DFT results

Task: estimate the DFT (PBEsol) result for ScCuOTe (Pmm2) (+1% biaxial strain in the (001) plane).
Answer: first-shell Te bond distance (max.) 2.539 Å and relative change in the (001) interplanar spacing -0.920 %

Task: estimate the DFT (PBEsol) result for Cd4SSeTe2 (Pm) (+1.5% (001) biaxial strain).
Answer: first-shell Te bond distance (max.) 2.841 Å and relative change in the (001) interplanar spacing -1.702 %

Q: What does rev-vdW-DF2 give for CoFeSeTe (Pmm2) (-1.5% (001) biaxial strain)?
A: The first-shell Te bond distance (max.) is 2.469 Å and the relative change in the (001) interplanar spacing is 1.299 %.

Task: estimate the PBE+D3(BJ) result for W2Nb2Se7Te (Cm) (-3% (100) biaxial strain).
Answer: first-shell Te bond distance (max.) 2.737 Å and relative change in the (100) interplanar spacing 1.524 %

Q: What does DFT (PBE) give for InSbTe3 (Immm)?
A: The first-shell Te bond distance (max.) is 3.332 Å.

Q: What does DFT (r2SCAN) give for Sn4Ge2Se3Te3 (P2/m) (at a pressure of 4 GPa)?
A: The first-shell Te bond distance (max.) is 3.020 Å and the change in cell volume is -6.639 %.

Q: What does DFT (r2SCAN) give for SnGeSb2Te5 (Cm) ([001] axis strained uniaxially by -1%)?
A: The first-shell Te bond distance (max.) is 3.456 Å and the mean transverse strain ε_trans is 0.095 %.

Task: estimate the DFT (PBEsol) result for SnTeO4 (Cmmm) (at a pressure of 15 GPa).
Answer: first-shell Te bond distance (max.) 2.128 Å and change in cell volume -7.169 %

Q: What does DFT (PBE) give for Pd3Rb2Te4 (Fddd)?
A: The first-shell Te bond distance (max.) is 2.655 Å.

Q: What does r2SCAN+D3(BJ) give for ordered Sb2S1.5Te1.5 (C2/m) (-2% (001) biaxial strain)?
A: The first-shell Te bond distance (max.) is 3.078 Å and the relative change in the (001) interplanar spacing is 1.345 %.

Q: What does DFT (PBE) give for HgZnSeTe (Pmm2)?
A: The first-shell Te bond distance (max.) is 2.838 Å.

Q: What does rev-vdW-DF2 give for ordered W0.25Mo0.75Te2 (Pmm2) (+0.8% (010) biaxial strain)?
A: The first-shell Te bond distance (max.) is 2.741 Å and the relative change in the (010) interplanar spacing is -0.415 %.